First-principles data

formula; space group; system; method; remark; D_calc [g/cc]; relative volume difference from the pristine crystal with the same number of sites (uncertain by 0.5 percentage points or more) [%]
Al3Sc; Pm-3m; randomly placed interstitial F atoms, 2.9 per 100 lattice sites; PBEsol; the interstitials may not be on their most stable site; 3.07; 2.1